{"compound": "Sr₄YRh₅Al₂₀Si₁₀", "space_group": "P4/m", "method": "r²SCAN", "bulk modulus [GPa]": 98}
{"compound": "NaBa3Hf2Nb2O12", "space_group": "P-4m2", "method": "r²SCAN", "bulk modulus [GPa]": 180}
{"compound": "KSrBi2O6", "space_group": "I-42m", "method": "r²SCAN", "bulk modulus [GPa]": 118}
{"compound": "NaLu₆Sn₂N₉", "space_group": "P3̄1m", "method": "r2SCAN+rVV10", "bulk modulus [GPa]": 179}